a-Si–Zn–O (29.3 at.% Si, 6 at.% Zn and 64.7 at.% O) | r2SCAN+rVV10 (remark: a learned potential made the glass) | density (d) 2.533 g/cm^3 | elastic modulus 62.283 GPa | average number of nearest neighbors per cation 3.976 | mean bond length 1.682 Å | E_form -2.775 eV/atom